Computed values

| Compound | Space group | System | Theory | Diffusion barrier along a path using only the mobile ion's own lattice sites [eV] |
|---|---|---|---|---|
| Cd3BeS4 | I-42m | Be diffusion via vacancies, ion charge: 2, path: the easiest | r2SCAN on a learned potential's paths | 1.79 |